First-principles data

With B2GP-PLYP-D3(BJ)//ωB97X-D3(BJ), we obtain for the gas-phase ion-pair formation e⁻ + MnMe(CO) → MnMe⁻ + CO⁺ + e⁻ (remark: not checked against measurements; spin-contaminated; a structure keeps a stray imaginary mode) a thermochemical threshold energy at 0 K of 13.71 eV. With optB88-vdW//rev-vdW-DF2, we obtain for the reaction W((CH3)3CN)2(N(CH3)2)2* + O* → W((CH3)3CN)2(CH3NCH2)(N(CH3)2)* + OH* on W(110) (remark: this method puts whole depositions too far uphill) a reaction energy (each species adsorbed separately) of 0.35 eV. Calculations on the chlorine interstitial in MgO (at the energy minimum of the migration path) with HSE06 (remark: not checked against measurements) yield a lowest principal value of the elastic dipole (positive if it expands the crystal) (charge +1, Fermi level at the valence band top) of 23.4 eV, a middle principal value of the elastic dipole (positive if it expands the crystal) (charge +1, Fermi level at the valence band top) of 25.4 eV and a highest principal value of the elastic dipole (positive if it expands the crystal) (charge +1, Fermi level at the valence band top) of 36.7 eV. With rev-vdW-DF2, we obtain for MoOF* dissociation to MoF* + O* at the (110) surface of molybdenum (remark: this method missed its lab check) an activation barrier from the adsorbed reactant of 0.67 eV. Calculations on an In atom (bonded to 5 O; to 6 O without the defect; 3.03 Å from the defect) at interstitial H (charge -1; as H on metal; nearest metals In at 1.9 Å, In at 2.0 Å, In at 2.9 Å, In at 3.0 Å and In at 3.2 Å) in amorphous In2O3 (a-In2O3) with r²SCAN (remark: such values missed their lab check, which had only other elements; a learned potential made the glass; usually not the lowest form at this charge; the sign means little, as η is near 1) yield a quadrupole coupling C_Q of ¹¹⁵In of -102 MHz and a field-gradient asymmetry η of 0.93. With r2SCAN on r2SCAN+rVV10 geometries, we obtain for a surface Au atom (bonded to 9 Au; level with the surface's top heavy atom; one of 16 alike) of bare Au(111) (remark: the real surface's full reconstruction is left out) a Bader charge of Au (ground state) of -0.03 e and a Bader charge of Au (with the core hole, counting its charge) of 0.28 e. With r2SCAN molecular dynamics, we obtain for a recoil event initiated on the aluminum sublattice of AlN [No. 186] (wurtzite phase, primary knock-on atom with 4 N nearest neighbors, 192-atom simulation cell, T = 0 K, initial velocity along [0.91 -0.22 -0.69 -1], 48° from the vector to a nearest neighbor, aimed 0.9 Å wide of the N atom 4.3 Å ahead) (remark: not checked against measurements; from the kinematics of one head-on collision with a free atom) a minimum H ion energy to give the threshold recoil (for any lasting damage) of 295 eV, a minimum He ion energy to give the threshold recoil (for any lasting damage) of 91.1 eV, a minimum B ion energy to give the threshold recoil (for any lasting damage) of 50.2 eV, a minimum F ion energy to give the threshold recoil (for any lasting damage) of 42.3 eV, a minimum Ar ion energy to give the threshold recoil (for any lasting damage) of 42.6 eV and a minimum As ion energy to give the threshold recoil (for any lasting damage) of 52.7 eV. With rev-vdW-DF2, we obtain for CH3CHOH* dissociation to CH3COH* + H* at the (111) surface of rhodium (remark: this method missed its lab check) an activation barrier from the adsorbed reactant of 0.36 eV. Calculations on WCl6 precursor or gas species adsorbed on hydroxylated anatase TiO2(001), terminal OH site density 4.7/nm² (undissociated, 0.78 molecules/nm²) with RPBE-D3//r2SCAN+rVV10 (remark: not checked against measurements; the real surface's reconstruction is left out) yield an adsorption energy (negative if bound) of -0.59 eV. Calculations on dissociative electron attachment to gas-phase SeH(NH2) forming NH2⁻ and SeH with PBE0-D3(BJ)//ωB97X-D3(BJ) (remark: not checked against measurements) yield a thermochemical threshold energy at 0 K of 1.79 eV. Calculations on a single W adatom on monolayer 1T-HfS2 with rev-vdW-DF2 (remark: the same calculation in r2SCAN+rVV10 missed its lab check on metal adatoms) yield an adsorption energy from the free atom (negative if bound) of -5.107 eV. With HSE06 ΔSCF on r2SCAN+rVV10 geometries, we obtain for a surface Al atom (bonded to 5 O; 1.4 Å below the adsorbate-free surface's top heavy atom) beside intact adsorbed PF5 on hydroxylated α-Al2O3(0001) termination with 15.3 μ-OH/nm² (adsorbed at a surface density of 0.73 × 10¹⁴ per cm²) (remark: its lab check passed, but had no case like this; at best metastable, as a reacted form is lower; a bond of the surface opens) a core-level Al 2p3/2 binding-energy shift (relative to the substrate's own line) of 0.58 eV. Calculations on the aqueous conversion of [V(OH)3(H2O)3] (octahedral, triplet) to [V(OH)3(H2O)2] (trigonal bipyramidal, triplet) (reaction balanced with liquid water) with LC-ωPBE-D3(BJ)/SMD//B3LYP-D4 with no outer waters (remark: not checked against measurements) yield a standard Gibbs energy change at 25 °C of -22.0 kJ/mol. Calculations on a neutral Be atom interacting with a neutral Hf atom in vacuum (lowest-energy electronic state found) with scalar-relativistic r2SCAN yield a highest occupied orbital energy (0.15 Å apart) of -4.24 eV, a highest occupied orbital energy (0.2 Å apart) of -4.19 eV, a highest occupied orbital energy (0.25 Å apart) of -4.26 eV, a highest occupied orbital energy (0.3 Å apart) of -4.54 eV, a highest occupied orbital energy (0.35 Å apart) of -5.27 eV and a highest occupied orbital energy (0.4 Å apart) of -5.40 eV. With r2SCAN+rVV10, we obtain for an antiparallel bilayer of SnS2 with its upper layer shifted 5/12 of the cell's long diagonal from AbC CbA stacking (at +4% biaxial strain, sites lettered from the bottom, anions in capitals, AbC AcB is at 1/3) (remark: not checked against measurements) an energy relative to AbC AcB stacking of 12.49 meV per unit cell, an interlayer spacing between the facing atomic planes of 3.058 Å and an electrostatic potential step (vacuum above minus below) of 10.4 mV. Calculations on an O atom (bonded to 1 Ga and 2 Zn; 3.78 Å from the defect) at an O vacancy holding two H (charge +2; as one H on metal and a hydroxyl; the missing O was bonded to 3 In; nearest metals In at 2.0 Å, In at 2.1 Å, In at 2.3 Å, Zn at 3.1 Å and In at 3.2 Å) in amorphous InGaZnO4 (a-InGaZnO4) with LAK on r2SCAN geometries (remark: such values missed their lab check; a learned potential made the glass) yield a quadrupole coupling C_Q of ¹⁷O of 4.33 MHz.